First-principles data

Within LDA, YHBrI (P63mc, hexagonal) is found to have a formation energy of -1.9 eV per atom.
Within PET-OMAD-S+D3(BJ) (machine-learned potential), Au3VSSe3 (R3m) is found to have a bulk modulus of 40 GPa.
AlGaAsSb (R3m, rhombohedral) was studied in HSE, where its theoretical band gap equals 0.5 eV.
HfCa6Se5S3 (Fmm2, orthorhombic) was studied in MACE-MPA-0 (machine-learned potential), where its bulk modulus equals 46 GPa.